| compound | case | method | remark | minimum H(molecule)–F(inhibitor) distance [Å] | vertical distance of the precursor's Ru above the undisturbed layer's highest heavy atom [Å] | net charge of the adsorbed molecule by Bader charge analysis [e] |
|---|---|---|---|---|---|---|
| amorphous SiO2 with 4.1 OH per nm² | tricarbonyl(trimethylenemethane)ruthenium adsorbed on a full inhibitor layer of (dimethylamino)dimethyl(3,3,3-trifluoropropyl)silane (bound by SiMe2(C2H4CF3)(NMe2) + H* → SiC5H10F3* + C2H7N; 2.1 per nm²), 1.45 nm² cell | r²SCAN+rVV10 | one patch of a glass that a learned potential made; the slab has a lower form | 2.37 | -0.2 | 0.00 |